Computed values

CAM-B3LYP run on cubic CaSiO3 perovskite in Pm-3m finished: theoretical largest energy gap near the Fermi level = 9.230 eV, theoretical HOMO-LUMO gap = 9.230 eV
DFT (PBEsol) run on TaNbC in Pmc2₁, #26 finished: cell volume per atom = 14 Å^3/atom
DFT-LDA run on Sr2ZnWO6 in I4/m (remark: doubtful: it includes the strain energy of another functional's geometry) finished: E_f = -3.0 eV/atom
HSE06 hybrid DFT run on RbAu2PSe4 in I222, (010) surface, 8.0 Å film finished: electron affinity χ = 3.1 eV
WC run on CaLa₂In in P4/mmm, #123 finished: density of states within about 0.4 eV of the Fermi energy = 1.164 states/eV per atom
HISS run on CaAg₂In, thin film exposing the (10-10) face, thickness ≈ 8 Å, indices referred to the ordered cell, Cu substituted for the outermost Ag finished: theoretical band gap = 0.0 eV
rev-vdW-DF2 run on In₅GaSe₃S₃ in Cm, #8, 2D sheet, 2L (remark: doubtful) finished: direction-averaged hole mass m_h (harmonic mean) = 3.067 m₀
optPBE-vdW run on MgAg₃Zn₃ in P6₃/m, #176, (10-10) face, d_slab = 13.0 Å (remark: doubtful: it includes the strain energy of another functional's geometry) finished: surface energy per unit area = 0.9 J m-2